| Compound | System | Functional | Remark | Perpendicular height above the outermost heavy atom of the adsorbate-free substrate [Å] |
|---|---|---|---|---|
| bare CoSi2(111), ending in a Si-Co-Si trilayer | Cl atom (bonded to Ta; Cl-Ta 2.36 Å) of intact adsorbed TaCl5, coverage 0.91 per nm² | r2SCAN+rVV10 | at best metastable, as a reacted form is lower | 4.4 |